According to PBEsol, hafnium tantalum antimonide (HfTaSb2) [P2_1, No. 4] has a longitudinal speed of sound in a polycrystal of 4.362 km/s, a transverse speed of sound in a polycrystal of 2.389 km/s and an elastic Debye temperature of 290.3 K.
At the GFN1-xTB (tight binding) level, Al3Ga3NP3As2 [Pm, No. 6] shows a longitudinal speed of sound in a polycrystal of 5.561 km/s, a transverse speed of sound in a polycrystal of 3.056 km/s and an elastic Debye temperature of 371.1 K.
According to r2SCAN, the Mn-Fe-Co compound Mn2Fe2Co [Fmmm, No. 69] (remark: doubtful: it relaxed to a cell whose proportions differ from the given one's by over 8%) has a longitudinal speed of sound in a polycrystal of 5.350 km/s, a transverse speed of sound in a polycrystal of 2.684 km/s and an elastic Debye temperature of 384.5 K.
According to PBEsol, TaTiFe [Imma] has a longitudinal speed of sound in a polycrystal of 5.303 km/s, a transverse speed of sound in a polycrystal of 2.716 km/s and an elastic Debye temperature of 372.6 K.